hexagonal BaVSe3 (space group P63/mmc) by r2SCAN => μ_0M 0.093 T, DOS spin polarization at E_F 89 %
EuNpO4 (space group C2/c, no. 15) by r2SCAN => μ_0M 1.15 T
Ca2RuOsO6 (space group P2_1/m, no. 11) by r2SCAN => μ_0M 0.41 T, DOS spin polarization at E_F -99 %
Sr5Ca (space group Pmmn, no. 59) by r2SCAN => μ_0M 0.037 T, DOS spin polarization at E_F -16 %